Calculated properties

r2SCAN meta-GGA run on CuO2Pt [#47] finished: enthalpy of formation = -0.61 eV atom⁻¹
r2SCAN meta-GGA run on AlC2LiN4 [#58] finished: high-frequency relative permittivity = 3.49